Calculated properties

β-Si3N4(0001) with 6.0 NH2 and 6.0 NH per nm², Ta atom (in C12H29N3Ta; bonded to 3 N, and to N of the surface) of the adsorbed product of the step N-H* + Ta(NtBu)(NEt2)3 → N-Ta(NtBu)(NEt2)2* + HNEt2, coverage 0.67 per nm² | r²SCAN+rVV10 (remark: the product may have lower forms) | Ta-N bond length (min): 1.80 Å | longest Ta–N bond length: 1.99 Å | Ta–N bond length to the surface: 2.02 Å | height along the surface normal, measured from the adsorbate-free slab's topmost heavy atom: 2.0 Å
h-boron nitride, copper at an interstitial site | DD-RSH-CAM (remark: a lower state may be missing; less sure for a partly filled d or f shell; a charge may not be stable; this method missed its lab check) | (+1/0) thermodynamic transition level above the valence band edge: 5.36 eV | donor ionization energy (+1/0): 1.37 eV | acceptor ionization energy (0/−1): 5.59 eV | (0/−1) thermodynamic transition level below the conduction band edge: 1.14 eV
amorphous HfO2 with 6.7 OH per nm², reaction O-H* + AlMe2Cl → O-AlMeCl* + CH4 (first ligand exchange), 1.19 nm² cell | RPBE//r²SCAN+rVV10 (remark: not checked against measurements; one patch of a glass that a learned potential made; other bonds change too) | final-state energy with the by-product desorbed, referenced to the isolated reactants: -2.45 eV | ΔE_rxn from separated reactants to products still adsorbed on the surface: -2.37 eV | E_des of the gas-phase product: -0.08 eV
reaction Zr(MeCp)2* → Zr(MeCp)* + (MeCp)* on Si-terminated ZrSi2(021) (axes c < a < b) | r²SCAN+rVV10//rev-vdW-DF2 (remark: the same calculation in rev-vdW-DF2 missed its lab check; DFT didn't follow the whole path) | intrinsic activation energy of the surface step, from the adsorbed reactant: 1.22 eV
tungsten on the hafnium site near the a-HfO2/1L-WSe2 interface, 5.9 Å from interface 1 in a-HfO2, coordinated by 7 O | r²SCAN+rVV10 (remark: one site in one model; the same calculation in HSE06 missed its lab check) | effective U for charge state +1: 0.25 eV
Rh_Al in γ-TiAl(110) (Al termination, depth 5.5 Å), 4-atom cell indexing | r²SCAN+rVV10 on rescaled rev-vdW-DF2 geometries (remark: the same calculation in rev-vdW-DF2 missed its lab check on pure metals; the slab may have a lower magnetic state) | E_sub (Rh replacing Al, solid Rh and Al as references): -0.51 eV
amorphous In-Zn oxide (In:Zn = 1:2), O atom (bonded to 1 In and 3 Zn; 3.78 Å from the defect) at an O vacancy holding one H (charge -1; as H on metal; the missing O was bonded to 1 In and 3 Zn; nearest metals Zn at 1.9 Å, Zn at 2.1 Å, In at 2.3 Å, Zn at 2.4 Å and Zn at 2.8 Å) | LAK on r²SCAN geometries (remark: such values missed their lab check; a learned potential made the glass; it may ionize in a larger cell; metals trap two of the electrons, and in HSE06 such forms are almost never as stable as charge +1) | ¹⁷O quadrupolar coupling constant C_Q: 3.56 MHz
clean (0001) surface of ruthenium, band of the rock of CH3 bonded to Pt (6 modes per cell) at the reacting site after the step Pt(MeCp)Me3 → C9H15Pt* + H* (Pt(MeCp)Me3 dissociates at a C-H bond of the ring's methyl), 1.0 nm² supercell | r²SCAN+rVV10 (remark: not checked against measurements; the product may have lower forms) | IIR per cell (E ⊥ surface): 8.7 km/mol
amorphous-phase Co20Si80, melt-quench amorphous model, starting magnetic order ferromagnetic | GGA-PBEsol (remark: not fully relaxed; a learned potential made the glass) | shortest Co–Co distance: 2.46 Å | min. Co-to-Si NN distance: 2.17 Å | shortest Si–Si distance: 2.27 Å
clean anatase TiO2(101), S atom (bonded to H and C, and to Ti of the surface; donating an H bond to O) of intact adsorbed BuSH, at a coverage of 0.86/nm² | r²SCAN on r²SCAN+rVV10 geometries | Bader effective charge of sulfur in the ground state: -0.04 e | S Bader charge (core-hole state, incl. hole charge): -0.08 e | number of electrons gained by the adsorbate on core-hole formation from Bader analysis, which overestimates the charge transfer: 0.18
loss of CH3 from surface-bound AlMe2Cp, with both fragments left adsorbed, on Al/Ru-terminated RuAl(110) | harmonic transition-state theory on rev-vdW-DF2 (remark: this method missed its lab check on barriers; an adsorbate's ring lies on the surface, and has nearly left its metal; no saddle was found on the path) | log10 kf(200 °C) in s⁻¹: 13.0 | log10 kf(300 °C) in s⁻¹: 13.1 | log10 kf(400 °C) in s⁻¹: 13.1 | 300 °C reverse rate constant per site at unit coverages, log10(k/s⁻¹): 11.7
non-crystalline In–Ga–Zn oxide with [In]:[Ga]:[Zn] = 4:1:1, In atom (bonded to 6 O at 2.06 to 2.44 Å), undefected host, quenched structure no. 7 | r²SCAN (remark: such values missed their lab check, which had only other elements; a learned potential made the glass; the sign means little, as η is near 1) | C_Q(¹¹⁵In): 170 MHz | electric field gradient asymmetry parameter: 0.98
diamond-cubic germanium (Fd-3m, #227), pair made of carbon on a lattice site and fluorine at an interstitial site, at the measured lattice, charge -1, C2v symmetry, local vibrational mode: the 3rd highest of 3 | RPBE (remark: the cell may be too small) | harmonic vibrational frequency (64-site supercell, single k-point): 472 1/cm
clean hexagonal La2O3(0001), Si atom (bonded to N and 3 C; one of 2 alike) of intact adsorbed SiMe3(NHSiMe3), at a coverage of 0.83/nm² | HSE06 ΔSCF on r²SCAN+rVV10 geometries (remark: its lab check passed, but had no case like this; a little less sure, as it converged slowly) | binding energy Eb of the silicon 2p3/2 level with respect to the vacuum level of the surface without adsorbates (calibrated to one measured line): 105.50 eV
rutile-type TiO2 with 1 In on the Ti sublattice and 1 Cl on the O sublattice per 16-formula-unit cell, lowest-energy config. found, zero-stress cell, s.g. Cm, ideal-rutile axes a ≤ b, monodomain, const. strain, 0 K | GGA-PBEsol (remark: the same calculation in r2SCAN+rVV10 missed its lab check; the rutile cell can't hold a distortion that may lower it; the cell is polar, so this may be a frozen ferroelectric's response; undoped rutile TiO2 comes out much too soft) | ΔD/(ε0 ΔE) along c between E = ±1 MV/cm: 274 | c-axis induced polarization at E = 1 MV/cm: 24.15 μC/cm² | ESD at 1 MV/cm along c: 9.65 J/cm³
otherwise clean Si0.5Ge0.5(001)-2×1, strained to the lattice of Si (−2.0%), reaction SiHCl* → SiH* + Cl* (decomposition of an adsorbed fragment; the group's Cl moves to a surface Si atom that is two bonds from its site) bridging the two atoms of one dimer (Si and Si), 2.36 nm² cell | r²SCAN+rVV10 (remark: one random arrangement of the alloy) | d_Cl-Si (new bond, final state): 2.09 Å
hydroxyl-terminated α-Al2O3(0001) (15.3 μ-OH/nm²), band of the Si-N stretch of N bonded to two C and Si (one mode per cell) at the reacting site before the step O-H* + O-SiMe2(NMe2)* → (O)2SiMe2* + HNMe2 (earlier: SiMe2(NMe2)2 binds at O-H and loses NMe2 as HNMe2), 1.4 nm² supercell | rev-vdW-DF2 | mean length of the bonds involved in the stretch: 1.776 Å
clean (100) surface of TiN, surface Ti atom (bonded to H and 5 N; 0.1 Å below the adsorbate-free surface's top heavy atom; one of 2 alike) beside intact adsorbed SiH3Cl, at a coverage of 0.86/nm² | r²SCAN ΔSCF on r²SCAN+rVV10 geometries (remark: its lab check passed, but had no case like this; at best metastable, as a reacted form is lower) | Ti 2p3/2 chemical shift referenced to the substrate's own Ti 2p3/2 line: -0.01 eV | initial-state component of the Ti 2p3/2 binding energy shift with respect to the substrate line: 0.04 eV | final-state contribution to the Ti 2p3/2 core-level shift relative to the substrate peak: -0.05 eV
h-BN-like BeO with 41.7% Zn substitution on the cation sublattice, layers constrained to be planar, relaxed lattice parameters and positions (zero stress), one Be28Zn20O48 SQS, no configurational averaging | r²SCAN (remark: not checked against measurements) | energy referenced to the wurtzite polymorph: 244.7 meV per formula unit
periclase (magnesium monoxide), hafnium incorporated on the magnesium sublattice, total magnetization (μB): 1 for q = +1, 2 for q = 0 | DD-r²SCAN (remark: such barriers missed their lab check, and real ones can be far lower) | classical electron trapping barrier from configuration-coordinate potential energy curves, defect charge +1 before capture: 0.01 eV | non-radiative electron-capture barrier by Marcus theory, starting from charge state +1: 0.01 eV
reaction Al(CH3)* → Al* + CH3* on Al/Rh-terminated RhAl(110) precovered with 4.0 Cl per nm², 1.01 nm² surface supercell | RPBE//rev-vdW-DF2 (remark: this method puts whole depositions too far uphill; the layer rearranges into a higher form than its reference, and a lower one may exist; an adsorbed state may be short-lived) | reaction energy E_rxn, non-interacting separate adsorbates: 1.74 eV
anatase TiO2 (I41/amd) with Zr/(Zr+Ti) = 6.25% (1.8×10²¹ cm⁻³), periodic dopants in charge state q = 0, undoped lattice parameters from r2SCAN, w/o SOC | HSE06 on r²SCAN geometries (remark: not checked against measurements) | electron–dopant coupling strength (RMS matrix element × cell volume, Δk = 0.66 Å⁻¹, 0.12 eV from the CB edge): 39 eV Å³
wet-chemical Si-H bond oxidation by aqueous PAA (peracetic acid) in a SiH(SiH3)F-H cluster representing silicon, microsolvated by 3 additional H2O, c(etchant) = 1 mol/L, oxidation in multiple steps | ωB97M-V/C-PCM//B3LYP-D4 (remark: this method missed its lab check) | ΔG‡ at 25 °C (maximum rise in G from the reactants or any prior minimum): 95.1 kJ/mol | log10(k_Eyring/s⁻¹) per bond at 25 °C with 1 mol/L etchant: -3.9
Co(CO)3(NO)* → Co(CO)3* + NO* on H-precovered (12.8 nm⁻²) Co/Si-terminated CoSi(100), 1.17 nm² surface supercell | rev-vdW-DF2 (remark: this method missed its lab check on clean surfaces' barriers; the layer rearranges into a higher form than its reference, and a lower one may exist; an adsorbed state may be short-lived; it may split as it lands; only an estimate, as no saddle converged; further bonds break past the saddle) | intrinsic activation energy of the surface step, from the adsorbed reactant: 0.81 eV
bare Mo(110), N atom (in C2H6NSi; bonded to 2 C and Si) of reacted SiH3(NMe2) (split into C2H6NSi (on Mo) and 3 × H (on Mo)), coverage 0.89 per nm² | PBEsol ΔSCF on r²SCAN+rVV10 geometries (remark: its lab check passed, but had no case like this; other products may be lower) | N 1s BE (vs. EF, one-point calibration to experiment): 398.48 eV
interstitial N2 molecule in a-InGaZnO of composition In:Ga:Zn = 2:1:2, mean of void-adjacent sites | r²SCAN + transition-state theory (remark: a learned potential made the glass; not checked against measurements; a lower hop is often missed; one hop doesn't show how mobile it is) | log10 of the per-second rate of N2 relocation over the lowest barrier, 0 charge state, 100 °C: -3.5 | log10 of the per-second rate of N2 relocation over the lowest barrier, 0 charge state, 250 °C: 1.0 | log10 of the per-second rate of N2 relocation over the lowest barrier, 0 charge state, 400 °C: 3.4
GaN in the NaCl (B1) structure containing 16.7% calcium and 16.7% tin on the metal sites, relaxed lattice parameters and positions (zero stress), one Ga32Ca8Sn8N48 SQS, no configurational averaging | HSE06 on r²SCAN+rVV10 geometries (remark: this method missed its lab check) | calculated energy band gap (counting any defect levels): 2.05 eV
4-atom Pt cluster on the bare RuO2(110) surface, most favorable adsorption geometry found, cluster unreacted with the surface | r²SCAN+rVV10 (remark: this method missed its lab check; the slab's magnetism may be an artefact) | binding energy per atom relative to isolated adatoms (positive = bound): 1.17 eV | dissociation energy for loss of one atom as an isolated adatom: 1.84 eV | E_f/atom, referenced to the bulk metal: 1.48 eV | average energy per atom needed to remove all atoms of the cluster from the surface to vacuum as free atoms: 4.63 eV | fragmentation energy into adsorbed clusters of 2 and 2 atoms: 2.13 eV
H elimination from adsorbed cyclo[C(CH3)(NCH3)N(CH3)SiH] to cyclo[C(CH3)(NCH3)N(CH3)Si]* and H* on the NiSi(010) surface terminated by both Ni and Si (axes b < a < c) | harmonic transition-state theory on r²SCAN+rVV10//rev-vdW-DF2 (remark: the same calculation in rev-vdW-DF2 missed its lab check on barriers; a bond is so stretched that an adsorbate may be little more than its pieces; only an estimate, as no saddle converged) | 300 °C reverse rate constant per site at unit coverages, log10(k/s⁻¹): 8.9
a single P adatom on Pd(111) | r²SCAN+rVV10 (remark: not checked against measurements; the slab's magnetism may be an artefact) | ΔE_ads from the free atom (negative = exothermic): -5.495 eV
layered hexagonal Al0.75Sc0.25N (layers constrained to be planar) co-doped with 2.08% Hf on the cation sublattice and 2.08% C on the anion sublattice, relaxed lattice parameters and positions (zero stress), one Al35Sc12HfCN47 SQS, no configurational averaging | r²SCAN+rVV10 | Q_Bader(Al), mean: 2.51 e | Q_Bader(Sc), mean: 1.88 e | Q_Bader(Hf), mean: 2.29 e | Q_Bader(N), mean: -2.34 e | Q_Bader(C), mean: -2.91 e
4H-carborundum (P63mc, #186), pair made of antisite carbon on the silicon sublattice and magnesium incorporated on the silicon sublattice, 4H polytype, charge -2, C1 symmetry, local vibrational mode: the 4th highest of 4, mostly of atoms other than the defect's C, in a phonon gap | r²SCAN (remark: its lab check passed, but had no case like this) | mode frequency (harmonic): 652 1/cm | harmonic vibrational wavenumber after ¹²C → ¹³C isotopic substitution of the defect's C: 651 1/cm